Formula & Symmetry & System & Functional & Remark & Result \\
\hline
TiN(001)/amorphous ZrO₂/TiN(001) & - & Zr atom (bonded to 7 O at 2.00 to 2.48 Å; 3.0 Å into the amorphous ZrO2 from the electrode's outer plane) in a stack & LAK ΔSCF on r²SCAN geometries & atoms' shifts narrowly missed their lab check; one small model of the interface; the stack has a lower, rebuilt form; a final state screened by an electron from the metal, up to 1 eV under the poorly screened one; the oxide's binding energies are probably too high & ΔBE (Zr 3d, Fermi-referenced solid minus vacuum-referenced ZrF₄ gas) -8.63 eV \\
anatase TiO2 with 1 In for Ti and 1 P for Ti in 8 formula units & - & lowest arrangement found, stress-free, space group Cm & r²SCAN+rVV10 & not checked against measurements & effective coordination number of In 5.5; maximum In displacement from the ideal position 0.16 Å; average length of the bonds to phosphorus 1.638 Å; min. P bond length 1.585 Å; effective coordination number of P 4.7; maximum P displacement from the ideal position 0.36 Å \\
clean Pt(111) & - & one impact of a neutral 4 eV Xe atom, projectile launched 45° from the normal, aimed to miss one top-layer platinum atom by 1.40 Å and another by 1.12 Å, 0 K substrate, taken when the projectile feels the strongest force & r2SCAN & not checked against measurements; one trajectory, not a mean & potential energy relative to the slab at rest and the projectile at infinity 1.65 eV \\
the reaction Al(CH3CH(CH2)CH3)(Me-amd)* → Al(CH3CH(CH2)CH3)* + Me-amd* on Al/Ni-terminated NiAl(110) & - & Me-amd: N,N'-dimethylacetamidinate & optB88-vdW//rev-vdW-DF2 & the same calculation in rev-vdW-DF2 missed its lab check; the saddle has no imaginary mode on a rigid slab & forward activation barrier from the adsorbed reactant 0.69 eV \\
the gas-phase reaction PH2(iPr) → PH + C3H8 & - & - & r²SCAN-D4//PBE0-D3(BJ) & not checked against measurements & enthalpy change of the reaction at 298 K 187.1 kJ mol⁻¹ \\
Al(CH3)Cp adsorbed on Al/Ir-terminated IrAl(110) & - & - & optB88-vdW//rev-vdW-DF2 & the same calculation in rev-vdW-DF2 missed its lab check & reaction energy of formation from solid aluminum, gaseous CH₄ and gaseous H₂ 3.40 eV \\
clean Ru(0001) & - & reaction AlEt3 → AlEt2* + Et* (AlEt3 = triethylaluminium) at a full inhibitor layer of aniline (bound by aniline → C6H6N* + ½ H2; 1.9 per nm²), less one molecule per cell,, 10 Pa gas pressure, 1.57 nm² cell & transition-state theory on optB88-vdW//r²SCAN+rVV10 & not checked against measurements; an unconfirmed saddle; the product can fall back, so it assumes a further step that takes 1 s; with estimated vibrations & log10 of the net rate per site in s⁻¹ at 150 °C, ignoring competing reactions 2.4; log10 of the net rate per site in s⁻¹ at 250 °C, ignoring competing reactions 2.0; log10 of the net rate per site in s⁻¹ at 350 °C, ignoring competing reactions 1.6 \\
bare Mo(110) & - & reaction [C4H9S]* + HfCl4 → Cl* + [C4H9S]HfCl3 at a full inhibitor layer of butanethiol (bound by BuSH → C4H9S* + ½ H2; 5.9 per nm²), 1.54 nm² cell, gas at 10 Pa & transition-state theory on optB88-vdW//r²SCAN+rVV10 & not checked against measurements; from a constrained structure, not a true saddle; the top may be a constrained point on the way into the layer; with estimated vibrations & Arrhenius activation energy referenced to the adsorbed state at 250 °C 3.28 eV; log10 of the rate constant from the adsorbed state in s⁻¹ at 250 °C -19.6; log10 of the reactive sticking coefficient at 250 °C -32.9 \\
polar orthorhombic (Pca21) ZrO2 with Y on 3.12% of the cation sites and Ta on 3.12% of the cation sites & - & stress-free, one quasi-random Zr30YTaO64 cell, single domain, axis 1 the long one and 3 along the polarization as counted from fluorite & r²SCAN+rVV10 & not checked against measurements & second-order elastic constant C44 87 GPa; second-order elastic constant C55 88 GPa; second-order elastic constant C66 125 GPa \\
3C-SiC & F-43m & interstitial C, in its lowest form at each charge & r2SCAN & not checked against measurements & minimum principal component of the elastic dipole tensor, charge state +1, Fermi level at the valence band maximum (positive for expansion) 8.5 eV; second-largest principal value of the elastic dipole tensor Pij at q = +1 with the Fermi level at the valence band edge (positive sign for expansion) 18.3 eV; largest eigenvalue of the defect force-dipole tensor at charge +1, with the Fermi level at the valence band edge (positive when the defect expands the lattice) 24.4 eV \\
amorphous InGaZnO_x (In/Ga/Zn molar ratio 1/3/6) & - & O atom (neighbours Ga at 1.81 Å (which has 4 O), Zn at 2.03 Å (5 O), Zn at 2.03 Å (5 O), In at 2.49 Å (6 O)), defect-free quenched configuration #4 & r2SCAN & not checked against measurements; a learned potential made the glass & O 1s binding energy shift in the initial-state approximation, relative to the O mean in the pristine film -0.15 eV \\
alpha-quartz SiO2 & P3221 & F on O's site, net spin 1 μB at charge 0 and 0 μB at charge -1, in a metastable form at charge -1 & HSE06 & one charge is never the lowest (negative U); such energies were too low in their lab check & Eem for electron capture at q = 0 (vertical, if radiative) 0.21 eV; vertical photoionization energy for electron emission from charge state -1 3.45 eV; vertical emission energy for recombination of a valence band hole with the defect in charge state -1 4.37 eV; vertical excitation energy from the VBM to the defect level, initial charge state 0 7.61 eV \\
cadmium telluride & - & Sn dopant on a Te site & r²SCAN+rVV10 & the spin is unsure & number of unpaired spins in charge state +2 0.0; number of unpaired spins in charge state -1 1; number of unpaired spins in charge state -2 0.0 \\
isolated neutral Mg–K diatomic system & - & collision: head-on, energy: CM frame, electronic state: lowest found & scalar-relativistic PBE0 & not checked against measurements & distance of closest approach r0 at E = 1000 eV 0.4146 Å; distance of closest approach r0 at E = 3000 eV 0.2513 Å \\
amorphous In-Ga oxide (In:Ga = 3:1) & - & O atom (bonded to 1 In and 2 Ga; 2.62 Å from the defect) at interstitial H (charge -1; as H on metal; nearest metals In at 1.8 Å, In at 2.0 Å, Ga at 3.3 Å, Ga at 3.4 Å and Ga at 3.5 Å) & HSE06 on r²SCAN geometries & such values missed their lab check; a learned potential made the glass; usually not the lowest form at this charge; includes a lasting rearrangement of the glass & nuclear quadrupole coupling constant C_Q of ¹⁷O 4.66 MHz \\
OH/H-terminated Si(100)-(2×1) (one of each per dimer, all OH on the same side of the dimer row) & - & reaction OH* + aniline → NHPh* + H2O, 10 Pa gas pressure, 1.18 nm² cell & transition-state theory on ωB97M-V//r²SCAN+rVV10 & r2SCAN+rVV10 missed its lab check on sticking probabilities; with estimated vibrations & Arrhenius activation energy referenced to the adsorbed state at 250 °C 1.48 eV; log10 of the rate constant from the adsorbed state in s⁻¹ at 250 °C -2.2; log10 kr (reverse reaction, kr in s⁻¹) at 250 °C 2.1; log10 of the reactive sticking coefficient at 250 °C -13.5 \\
TiO₂ in the rutile structure with Bi on 2 of the Ti sites and 1 O site left vacant in 16 formula units & - & lowest-energy configuration found, relaxed to zero stress, space group Cm, parent rutile axes with a ≤ b & PBEsol & the same calculation in PBEsol on the r2SCAN+rVV10 structure missed its lab check; the rutile cell can't hold a distortion that may lower it & electronic dielectric constant along a 7.12; ion-clamped dielectric constant along b 7.12; ε^∞_cc 8.21 \\
clean W(110) & - & reaction Mo(MeCp)(CO)2(NO) → Mo(MeCp)(CO)(NO)* + CO* (Mo(MeCp)(CO)2(NO) = dicarbonyl(methylcyclopentadienyl)(nitrosyl)molybdenum) at a full inhibitor layer of acetylacetone (enol) (bound by Hacac → C5H7O2* + ½ H2; 2.7 per nm²), 10 Pa gas pressure, 1.48 nm² cell & transition-state theory on optB88-vdW//r²SCAN+rVV10 & not checked against measurements; from a constrained structure, not a true saddle; the final products' energy is unknown; the top may be a constrained point on the way into the layer; with estimated vibrations & log10 of the net rate per site in s⁻¹ at 150 °C, ignoring competing reactions -25.5; log10 of the net rate per site in s⁻¹ at 250 °C, ignoring competing reactions -21.6; log10 of the net rate per site in s⁻¹ at 350 °C, ignoring competing reactions -18.9 \\
gaseous SnMe3(OH)⁺ & - & doublet, cation of: hydroxotrimethyltin & ωB97X-D3(BJ) & - & Hirshfeld charge on Sn 0.75 e; lowest Hirshfeld charge on a single methyl ligand 0.05 e; maximum Hirshfeld charge on a single methyl ligand 0.28 e; charge on the hydroxy group from Hirshfeld population analysis -0.15 e; Sn Hirshfeld spin population 0.14; min. Hirshfeld spin on one Me ligand 0.04 \\
Y adatom on a freestanding 2H-WS₂ monolayer & - & - & HSE06 & the same atoms are lower as another defect; such sites, shapes and spins missed their lab check & total spin moment, charge state +2 1 Bohr magnetons; distance from Y to the nearest S atom, charge state q = +2 2.60 Å; vertical height of Y above the outermost atomic layer of the monolayer, charge state +2 1.85 Å; q_Bader(Y), charge state +2 1.66 e; total spin moment, charge state +1 2 Bohr magnetons; distance from Y to the nearest S atom, charge state q = +1 2.60 Å \\
the gas-phase reaction Si(NMe2)3(OMe) → SiH(NMe2)3 + HCHO & - & - & PBE0-D3(BJ) & not checked against measurements & enthalpy change of the reaction at 298 K 209.5 kJ mol⁻¹; entropy of reaction at 298 K and 1 bar 158 J/(mol K) \\
GaN (P63mc) with O on 2.78% of the N sites (1.2×10²¹ cm⁻³) & - & periodic array of neutral dopants, at the undoped r2SCAN lattice, no spin-orbit coupling & TASK on r²SCAN geometries & not checked against measurements & VBM shift upon doping, with host-core alignment -0.056 eV; retained spectral weight at the valence band maximum (VBM) 95 %; oxygen character of the valence band edge 0.4 %; energy shift of the bottom of the conduction band on doping, with the cores of the host atoms lined up -0.207 eV; remaining spectral weight at the bottom of the conduction band 97 %; O-projected weight of the conduction-band edge 2.3 % \\
Mo(110) (bare) against a-Si₃N₄ terminated by NH₂ at 4.3 per nm² and NH at 4.3 per nm² & - & initial uptake of MoO2Br2 after the inhibitor (dimethylamino)trimethylsilane (100 Pa; a layer with a one-molecule gap in each cell wherever it stays), under 10 Pa of precursor & transition-state theory on r²SCAN+rVV10 (no better than guessing on published processes) & this method missed its lab check on sticking probabilities; first steps on ideal surfaces, not a film's selectivity; one patch of a glass that a learned potential made; the slab has a lower form; this approach missed its lab check on selectivity; uptake on Mo(110) may be too high & log10 of the uptake selectivity for Mo(110) over Si₃N₄ (ratio of rates) at 250 °C 0.0; log10 of the uptake selectivity for Mo(110) over Si₃N₄ (ratio of rates) at 400 °C 0.0; log10 of the uptake selectivity for Mo(110) over Si₃N₄ (ratio of rates) at 550 °C 0.2 \\
RhCl on the (211) surface of rhodium precovered with 5.6 CO species per nm² & - & surface cell area 1.07 nm² & optB88-vdW//rev-vdW-DF2 & the same calculation in rev-vdW-DF2 missed its lab check on clean surfaces & reaction energy of formation from solid rhodium, gaseous HCl and gaseous H₂ -0.80 eV; shift in adsorption energy vs. the clean surface (positive if weaker) 0.39 eV \\